Calculated properties

Ag₂Cu₃Sc in R3m
functional: PET-MAD-S 1.6 (machine-learned potential)
remark: doubtful: the cell and its end members may not have kept one structure
mixing energy relative to ScCu₅ and ScAg₅ in the F-43m structure: -17.06 meV per atom